First-principles data

| Compound | System | Theory | Remark | Result |
|---|---|---|---|---|
| dissociation of BH₂N(C(CH₃)(NCH₃))(CH₃)* into Me-amd* and BH₂* on Rh(111) | Me-amd: N,N'-dimethylacetamidinate | rev-vdW-DF2 | this method missed its lab check; a lower, chelated state may have been missed | activation energy (Ea) relative to the adsorbed reactant state 0.81 eV |
| Ir(acac)3* → Ir(acac)2* + acac* on B-precovered Ir(111) (23.0 B/nm²) | 1.61 nm² cell, acac: acetylacetonate | RPBE//rev-vdW-DF2 | the layer has a lower arrangement that the search missed; the search may have missed a lower arrangement of the layer; the path may rise further; only an estimate, as no saddle converged | activation energy (Ea) relative to the adsorbed reactant state 2.70 eV; apparent activation energy relative to the gas-phase reactant 2.46 eV |